DFT results

| crystal | space group | system | theory | result |
|---|---|---|---|---|
| zinc gallium aluminum oxide (Zn2GaAl3O8) | Cm | +3% uniaxial strain along [010], other dimensions held | DFT-PBEsol | strain energy E_s 7.436 meV/atom; uniaxial tensile stress (negative in compression) 8.089 GPa |
| Ta3N5 | Imm2 | +3% biaxial strain in the (001) plane | DFT-PBEsol | CBM effective mass 0.41 m_0 |